Compound; Space group; Theory; Density [g/cm³]; Energy above competing phases [meV/atom]; Cohesive energy [eV/atom]; States at Fermi level [per eV per atom]
La₃Y₂Si₅; Cmcm; DFT (r2SCAN); 5.03; 30; 5.15; 0.47